First-principles data

According to DFT-r2SCAN, Ga12 Mg1 in Im3̄, No. 204 has a mass per unit volume of 6.07 g/cm^3.
According to DFT-r2SCAN, Sr2MgReO6 in C2/m has a mass per unit volume of 6.53 g/cm^3.
At the DFT-r2SCAN level, Ba2 Bi1 Ca1 O6 in R3̄, No. 148 shows a mass per unit volume of 6.36 g/cm^3.
According to DFT-r2SCAN, As2 Ba1 Rh1 in Cmcm, No. 63 has a mass per unit volume of 7.08 g/cm^3.
At the r2SCAN+rVV10 level, C₂₀H₂₀AgF₆N₄Sb in I4̄, No. 82 shows a mass per unit volume of 1.96 g/cm^3.
At the r2SCAN+U level, CrZrVO6 in P42nm shows a mass per unit volume of 4.97 g/cm^3.
At the r2SCAN+rVV10 level, Ba2Pd3InSb4 in P-4m2 shows a mass per unit volume of 7.81 g/cm^3.
At the DFT-r2SCAN level, RhCuZn2 in Fm-3m (remark: elastically unstable) shows a mass per unit volume of 9.56 g/cm^3.
At the DFT-r2SCAN level, Ba1 Ca1 Sr1 in P3m1, No. 156 shows a mass per unit volume of 2.71 g/cm^3.
According to DFT-r2SCAN, SrPd2SnBi in P4/nmm has a mass per unit volume of 8.61 g/cm^3.
At the DFT-r2SCAN level, tetragonal ammonium dihydrogen phosphate shows a mass per unit volume of 1.84 g/cm^3. When it is measured, the density is 1.8 g/cm³ (tetragonal, single crystal, 293 K).
According to DFT-r2SCAN, Cu2 F2 Se1 Sr2 Te1 in P4mm, No. 99 has a mass per unit volume of 5.85 g/cm^3.